DFT results

## Ca₆S₅ (010) (No. 12), thickness t = 11.9 Å
HISS results
CBM depth below vacuum: 1.90 eV

## In₂PtCa₈ (001) (No. 12), thickness t = 13.5 Å
r2SCAN+SOC results
vacuum work function: 2.95 eV

## cobalt pyrophosphate (Co₂P₂O₇) (No. 14), (010) facet, thickness t = 4.8 Å
r²SCAN results
remark: not the ground state
ionization potential: 6.45 eV

## Sn₃Ni₂IrLa₃ (101̄0) (No. 189), thickness t = 6.4 Å
r²SCAN results
average nearest-neighbor distance: 2.738 Å
vertical distance between the film's topmost and bottommost nuclei: 5.083 Å
shortest interatomic distance d_min: 2.584 Å

## In4Se3S, sheet
r2SCAN+D3(BJ) results
remark: doubtful
CBM depth below vacuum: 4.27 eV

## Al₆Zn₃La₂ (101̄0) (No. 189), thickness t = 6.7 Å
r2SCAN+SOC results
density of electronic states g(E) within roughly 0.2 eV on either side of the Fermi level: 0.601 states/eV per atom

## Cu₃AgSr₂P₄ (No. 21), Ni substituting for Cu (5-fold site), 1 in every 9 substituted
HSE06 results
density of electronic states g(E) within roughly 0.4 eV on either side of the Fermi level: 0.291 states/eV per atom

## Na2Li2NpO5 (Cm)
HSE06 results
remark: doubtful
calculated width of the largest electronic gap close to E_F: 3.959 eV

## Ru₆Nb₂B (111) (No. 225), thickness t = 18.2 Å
BEEF-vdW results
remark: doubtful: it includes the strain energy of another functional's geometry
surface energy γ: 2.75 J/m²

## LiGeBiTe3 (P3m1), (11-20) surface, 8.5 Å film
LAK results
ionization potential: 4.64 eV

## Cs₂La₂SeSTe₂ (No. 6)
MN15 results
calculated E_gap: 3.21 eV

## PbAl₁₁Ru₂ (No. 44), two dopants in close proximity
PBEsol results
density of electronic states g(E) within roughly 0.4 eV on either side of the Fermi level: 0.363 states/eV per atom
energy change ΔE on forming the pair from isolated defects: 0.188 eV

## InY₃N₂ (No. 194), neutral Y antisite on the In site, periodic cell with 36 atoms
r²SCAN results
density of electronic states g(E) within roughly 0.4 eV on either side of the Fermi level: 0.459 states/eV per atom

## KNaLaNbO5 (P4/nmm), Sn substituting for Nb, 1 in 4
HSE06 results
ΔE_sub: 7.74 eV

## Pb2SnS2Te (P-3m1), (11-20) surface, 8.5 Å film
HSEsol results
calculated direct band gap: 1.742 eV

## strontium carbonate (SrCO₃) (No. 40)
r²SCAN results
remark: doubtful
harmonic average of the effective mass of holes over crystal directions: 3.917 m₀

## CuSrTeF (No. 129), Sb substituting for Te, 1 in every 8 substituted
PBEsol results
calculated width of the largest electronic gap close to E_F: 1.227 eV
calculated energy gap between occupied and unoccupied states: 0.000 eV

## Sc₂TeSe (112̄0) (No. 187), thickness t = 5.8 Å
r²SCAN results
surface energy γ: 0.84 J/m²

## PdCoSb₂ (101̄0) (No. 164), thickness t = 17.1 Å
HSE06 results
density of electronic states g(E) within roughly 0.2 eV on either side of the Fermi level: 0.433 states/eV per atom

## Ru₂MoSi (110) (No. 123), thickness t = 6.0 Å
HSE06 results
density of electronic states g(E) within roughly 0.2 eV on either side of the Fermi level: 0.538 states/eV per atom

## VTa₃Hf₂C₆ (No. 156), neutral C vacancy (site 2 of 6), periodic cell with 48 atoms
r²SCAN results
mean outward displacement of first-shell atoms from the defect site: 0.057 Å
max. displacement of host atoms: 0.072 Å

## Na3Tl2Br5 (C2/m)
PBEsol results
remark: without LO-TO splitting
ω_max(Γ): 197 cm⁻¹

## Ba2ThAg2Se5 (C2/m), (100) surface, 12.7 Å film
vdW-DF2 results
ionization potential: 4.80 eV

## MnCoCdSi (P4mm), (110) surface, 5.8 Å film
PBEsol results
surface energy γ: 1.74 J/m²